{"compound": "clean Al(111)", "system": "surface Al atom (bonded to 4 Al, and to Cl and W of the adsorbate; 1.2 Å above the adsorbate-free surface's top heavy atom) beside the adsorbed product of the step WCl4* → WCl3* + Cl* (earlier: WCl5 dissociates at its bond to Cl), θ = 0.91 nm⁻²", "method": "PBEsol ΔSCF on r2SCAN+rVV10 geometries", "remark": "its lab check passed, but had no case like this; the product may have lower forms", "Al 2p3/2 core-level binding energy relative to E_F (calibrated against one experimental peak) [eV]": 72.76, "Al 2p3/2 core-level shift with respect to the substrate line [eV]": 0.12}
{"compound": "hydroxylated α-Al2O3(0001), with 15.3 bridging OH per nm²", "system": "Al atom (in CH3AlClO3; bonded to O and Cl, and to 3 O of the surface) of the adsorbed product of the step O-AlMeCl* + O3 → O-AlCl(OOOMe)* (earlier: AlMe2Cl monomer binds at O-H and loses Me as CH4), coverage 0.73 per nm²", "method": "HSE06 ΔSCF on r2SCAN+rVV10 geometries", "remark": "its lab check passed, but had no case like this; its calibration, in a metal, may not carry over; the product may have lower forms", "Al 2p3/2 binding energy (referenced to the vacuum level of the adsorbate-free surface, calibrated to one measured line) [eV]": 78.40}